Calculated properties

Ge2SiC (P3m1, trigonal) | PBE | density of states within about 0.2 eV of the Fermi level: 0.148 states/eV per atom | mean Fermi velocity: 3.946 10⁵ m/s
TaSiAs (P4/nmm, tetragonal), Ta-site Hf (HfTa), 1 in 8 | TPSS | density of states within about 0.4 eV of the Fermi level: 0.249 states/eV per atom
TiHf3C2N2(110) surface (P4mm, tetragonal), 11.4 Å film | PBE | mean distance to the nearest neighbour: 2.169 Å | distance between the film's outermost nuclei: 9.321 Å | shortest distance between two atoms: 2.027 Å
scheelite-type BaWO4 (I41/a), (001) surface, 12.9 Å film | PW91 (remark: doubtful: it includes the strain energy of another functional's geometry) | surface energy: 0.35 J/m2
Ag2HgSiTe4 (I-42m), (100) surface, 15.7 Å film | r²SCAN | ionization energy: 5.60 eV
strontium diazenide (SrN2) (I4/mmm, tetragonal), (110)-oriented surface, 13.6 Å film | r²SCAN (remark: doubtful: it includes the strain energy of another functional's geometry) | surface energy: 0.48 J/m2
fluorite-type cobalt disilicide(111) surface (Fm-3m, cubic), 12.3 Å film | r²SCAN | work function: 5.16 eV; vs observed: CoSi2 (Fm-3m): work function = 4.4 eV
AlGaInAs3 (P3m1, trigonal), neutral Al antisite on the Ga site (AlGa), 24-atom cell, from the pure elements | SevenNet-l3i5 (machine-learned potential) | defect formation energy: -0.30 eV
trigonal tellurium(0001) surface, 4.0 Å film | PBE | surface energy: 0.40 J/m2
Hg2Th(11-20) surface (P63/mmc, hexagonal), 7.2 Å film | PET-OMat-S (machine-learned potential) | surface energy: 0.91 J/m2
Si5C4Ge (Cm) | LDA | density of states within about 0.4 eV of the Fermi level: 0.085 states/eV per atom
AlBa3As3 (Cmce, orthorhombic), neutral As vacancy (VAs) (next to 1 Al), 28-atom cell | PBE | mean outward shift of the defect site's first shell of neighbours: -0.022 Å | largest shift of a host atom: 0.160 Å
MoHfN2 (P-6m2, hexagonal), Hf-site Nb (NbHf), 1 in 9 | r²SCAN | lattice constant a: 2.944 Å | lattice constant c: 5.781 Å | mean distance from the doped site to its 6 nearest neighbours: 2.294 Å | change in volume per atom: -0.482 %
AlTiC2(10-10) surface (R-3m, rhombohedral), 5.3 Å film | PBE | work function: 3.84 eV
L12 Zn3Nb(111) surface, 4.5 Å film | PBE | calculated band gap: 0.00 eV
silver thiogallate (AgGaS2), slab model of the (110) surface, about 8 Å thick (on the ordered crystal's own axes), with Te for the outermost S | PBE | calculated band gap: 1.67 eV
In2PAs (Pmm2), neutral P vacancy, under +1% of biaxial strain in the (100) plane ({110} on the underlying cubic axes), 32-atom cell | LDA | mean outward shift of the defect site's first shell of neighbours: -0.245 Å | largest shift of a host atom: 0.289 Å
cesium chloride (CsCl) (Cmmm, orthorhombic), under -3% of biaxial strain in the (110) plane | HSE06@PBE | calculated widest gap near the Fermi level: 6.364 eV | calculated gap between filled and empty levels: 6.364 eV; vs observed: unstrained CsCl (Pm-3m): band gap = 8.2 eV
BiSbSe3 (Pnma), (100) surface, 11.6 Å film | PW91 | electron affinity: 4.43 eV
Ag3Cu (Pm-3m, cubic) | EAM (force field) | bulk modulus: 119 GPa
Co2VTiSi2 (Pmn21, orthorhombic) | PBE | volume: 12.5 Å³/atom
Al3PAs2 (I-4m2), neutral P-on-Al antisite (next to 4 As), 30-atom cell, from the pure elements | r²SCAN | defect formation energy: 3.24 eV
NiCu2Al (F-43m), (110) surface, 10.1 Å film | EAM (force field) | surface energy: 1.44 J/m2
GaTi2Si, slab model of the (010) surface, about 10 Å thick (on the ordered crystal's own axes), with Ge for the outermost Ga | LDA | net moment: 0.13 μB/atom